Crystal; Space group; System; Theory; Result
Co2WSi2; I4/mmm, tetragonal; -; PBEsol+SOC; density of states within about 0.2 eV of the Fermi level 0.760 states/eV per atom
Hf3NbCN3; Amm2, orthorhombic; -; GGA-PBEsol; "density of states within about 0.2 eV of the Fermi level 0.299 states/eV per atom; shear modulus (Hill average) 177.8 GPa; Young's modulus (Hill average) 441.0 GPa; transverse speed of sound in a polycrystal 3.781 km/s; elastic Debye temperature 554.8 K"
Sc4SSe5; C2/m, monoclinic; +0.8% [100] uniaxial strain; GGA-PBEsol; "density of states within about 0.2 eV of the Fermi level 0.158 states/eV per atom; energy relative to the unstrained cell 0.391 meV/atom; uniaxial stress, positive in tension 0.815 GPa"
YCu2AlGa; I4mm; at 15 GPa; r2SCAN meta-GGA; density of states within about 0.2 eV of the Fermi level 0.449 states/eV per atom
Ta6FeSb2; P-62m, hexagonal; -; DFT-LDA; density of states within about 0.2 eV of the Fermi level 0.612 states/eV per atom
YIr2In; P63/mmc, hexagonal; -; BEEF-vdW; density of states within about 0.2 eV of the Fermi level 1.188 states/eV per atom
NiCo6Ge; P-6m2, hexagonal; +0.75% isotropic strain within the (0001) plane; GGA-PBEsol; "density of states within about 0.2 eV of the Fermi level 1.138 states/eV per atom; spin polarisation near the Fermi level -69.75 %; largest spin moment on one atom 1.478 μB; energy relative to the unstrained cell 1.751 meV/atom; mean in-plane stress, positive in tension 3.320 GPa"
Sr2Zn4Ga3Sn; P-4m2, tetragonal; at 6 gigapascals; GGA-PBEsol; density of states within about 0.2 eV of the Fermi level 0.314 states/eV per atom